DFT results

crystal & space group & method & remark & mixing energy relative to ScPS4 and ScAsS4 in the P-1 structure [meV atom⁻¹] \\
\hline
Sc2AsPS8 & P1, #1 & DFT (LDA) & doubtful: it includes the strain energy of another functional's geometry & 2.332 \\